Simulation summary

wurtzite GaN in P63mc, Al on Ga's site next to interstitial F, charge 0, spin 1/2, about Cs symmetry, nucleus: Ga with 4 N at 1.88 to 1.95 Å, 1.88 Å from the atom with the most spin | PBEsol on HSE06 geometries (remark: this charge is never the stable one; the isotropic part lacks core polarization) | Fermi contact term for ⁶⁹Ga: -89.5 MHz | anisotropic part (A∥ − a_iso)/2 of the ⁶⁹Ga hyperfine interaction: 1.41 MHz